Calculated properties

1. Ag2PbSnO4 (silver lead tin oxide) in #187: MACE-MPA-0 (machine-learned potential) (remark: without LO-TO splitting) highest phonon wavenumber at q = 0 (without LO–TO splitting) 546 1/cm